Computed values

1. cubic AgPb$_3$ (Pm$\bar{3}$m, No. 221): DFT (PBEsol) (remark: doubtful: the cell and its end members may not have kept one structure) ΔH$_{mix}$ from the Fm$\bar{3}$m end members Pb and Ag 103.8 meV per atom